transition-state theory on optB88-vdW//r2SCAN+rVV10 predicts that (dimethylamino)trimethylsilane adsorbed on amorphous Si2N2O with 1.7 NH2, 3.4 OH and 3.4 NH per nm² (1.18 nm² cell) (remark: not checked against measurements; one patch of a glass that a learned potential made; the slab has a lower form) has an E_a(molecular desorption, 250 °C) in the Arrhenius rate law of 0.84 eV, a lg(k_des/s⁻¹), molecular desorption, T = 150 °C of 8.1, a lg(k_des/s⁻¹), molecular desorption, T = 250 °C of 10.0, a lg(k_des/s⁻¹), molecular desorption, T = 350 °C of 11.3 and a lg(k_des/s⁻¹), molecular desorption, T = 450 °C of 12.2.

transition-state theory on rev-vdW-DF2//r2SCAN+rVV10 (no better than guessing on published processes) predicts that the initial uptake of bis(cyclopentadienyl)dimethylhafnium with no inhibitor on clean Cu(111) surface versus an a-Al2O3 surface with 7.2 OH groups per nm² (precursor at 10 Pa) (remark: this method missed its lab check on sticking probabilities; first steps on ideal surfaces, not a film's selectivity; one patch of a glass that a learned potential made; the limits are for a further step that takes 1 s or no time; the slab has a lower form; this approach missed its lab check on selectivity; uptake on Cu(111) may be too high) has a minimum log10 ratio of the uptake rate on Cu(111) to that on Al2O3 at 150 °C of -12.6, a minimum log10 ratio of the uptake rate on Cu(111) to that on Al2O3 at 250 °C of -10.5, a minimum log10 ratio of the uptake rate on Cu(111) to that on Al2O3 at 350 °C of -8.7, an upper limit of log10(R_Cu(111)/R_Al2O3) for uptake at 150 °C of -7.0, an upper limit of log10(R_Cu(111)/R_Al2O3) for uptake at 250 °C of -5.7 and an upper limit of log10(R_Cu(111)/R_Al2O3) for uptake at 350 °C of -4.6.

HSE06 ΔSCF on r2SCAN+rVV10 geometries predicts that a surface Si atom (bonded to 3 Si, and to N of the adsorbate; 0.3 Å below the adsorbate-free surface's top heavy atom) beside intact adsorbed trisilylamine on clean Si(100)-p(2×2) with buckled dimers (coverage 0.85 per nm²) (remark: its lab check passed, but had no case like this; at best metastable, as a reacted form is lower) has a BE(Si 2p3/2) relative to E_vac of the surface prior to adsorption (single-line experimental calibration) of 105.18 eV and a Si 2p3/2 binding energy shift relative to the substrate peak of 0.88 eV.

r2SCAN ΔSCF on r2SCAN+rVV10 geometries gives a surface Hf atom (bonded to 6 O, and to N of the adsorbate; 1.8 Å below the adsorbate-free surface's top heavy atom; one of 2 alike) beside the adsorbed product of the step O-Hf(C5H5)(NMe2)2* + O3 → O-Hf(C5H5)(NMe2)(NMeCH2-OOOH)* (earlier: HfCp(NMe2)3 binds at O-H and loses NMe2 as HNMe2) on surface-hydroxylated m-HfO2(-111) (2.3 OH_t and 2.3 OH_br per nm²) (coverage 0.76 per nm²) (remark: its lab check passed, but had no case like this; its calibration, in a metal, may not carry over; the product may have lower forms; less sure for a transition metal in a compound) a BE(Hf 4f7/2) relative to E_vac of the surface prior to adsorption (single-line experimental calibration) of 21.34 eV.

r2SCAN on r2SCAN+rVV10 geometries gives a C atom (in C8H8O2Ru; bonded to 2 H and 2 C; one of 2 alike) of reacted tricarbonyl(1,3-cyclohexadiene)ruthenium (split into C8H8O2Ru (on Cu) and CO (on Cu)) on clean Cu(111) (coverage 1.14 per nm²) (remark: other products may be lower) a Q_Bader of C (ground state) of 0.03 e.

rev-vdW-DF2 gives CH3OH* → CH3* + OH* on Ru/Si-terminated RuSi(110) with the CsCl structure (remark: this method missed its lab check) a forward barrier E_a,fwd, referenced to the adsorbed reactant of 1.48 eV and an E_TS − E(gas-phase reactant) of 0.89 eV.

r2SCAN+rVV10 predicts that a free-standing (112) slab of tetragonal (P42/nmc) ZrO2 with 8 cation layers (indexed on a 3.6 × 3.6 × 5.2 Å cell, 2×1 cell, bare) (remark: not checked against measurements; it may have no barrier to the lower form; only metastable) has an average bond distance in metal layer 1 counting inward from the surface (mean of top and bottom) of 2.090 angstrom, an average bond distance in metal layer 2 counting inward from the surface (mean of top and bottom) of 2.117 angstrom, an average bond distance in metal layer 3 counting inward from the surface (mean of top and bottom) of 2.163 angstrom and an average bond distance in metal layer 4 counting inward from the surface (mean of top and bottom) of 2.148 angstrom.

r2SCAN-D4/SMD//B3LYP-D4 with 12 explicit outer waters predicts that the aqueous equilibrium [SiF3(OH)2]⁻ + HF ⇌ [SiF4(OH)(H2O)]⁻ (remark: not checked against measurements, and ωB97M-V/SMD's mean absolute error on binding constants is 1.8 log units) has a log K at 25 °C of 3.1.